formula & space group & method & Im(ñ) at 193 nm \\
\hline
Sn2BaS3 & I4/mmm, tetragonal & DFT-PBEsol & 1.833 \\